{"compound": "KBa2BiO5", "space_group": "Immm", "method": "MACE-MPA-0 (machine-learned potential)", "remark": "without LO-TO splitting", "highest optical phonon frequency at Γ [cm^-1]": 545}
{"compound": "Ru2NiCu", "space_group": "P2/m, #10", "system": "neutral antisite nickel on the copper sublattice, cell size N_atoms = 32", "method": "HISS", "density of states within about 0.4 eV of the Fermi energy [states/eV per atom]": 0.765}